Simulation summary

Q: What does r²SCAN give for Co$_{3}$Ni$_{4}$Cu$_{3}$ [P3m1, #156] (+2% biaxial strain in the (0001) plane, other dimensions held)?
A: The average DOS within approximately ±0.2 eV of the Fermi level is 0.771 states/eV per atom, the spin polarization ratio near the Fermi energy is -59.69 %, the largest local magnetic moment (spin contribution) is 2.042 μ_B, the strain energy per atom is 13.25 meV atom⁻¹ and the mean biaxial stress (tension positive) is 9.124 GPa.